- N_O defect near the interface between amorphous HfO₂ and the amorphous InGaZn₄O₇ beneath it, site with 1 Hf, 1 In and 2 Zn neighbors in amorphous InGaZn₄O₇, 0.8 Å away from interface 2: TASK (remark: one site in one model; a metastable level in HSE06; the glass itself may hold the carrier; includes a wider rearrangement of the stack; not converged with the cell's size; the same calculation in HSE06 missed its lab check) defect level (+4/+3) above EV of a-InGaZn₄O₇ 1.40 eV, defect level (+2/+1) above EV of a-InGaZn₄O₇ 1.53 eV
- oxygen-vacancy–nitrogen complex near the interface of an amorphous Al₂O₃ film on amorphous InGaZn₄O₇, distance from interface 2 into the amorphous InGaZn₄O₇: 0.2 Å: r²SCAN (remark: one site in one model; the glass itself may hold the carrier; includes a wider rearrangement of the stack; the same calculation in HSE06 missed its lab check) defect level (+3/-1) above EV of a-InGaZn₄O₇ 0.93 eV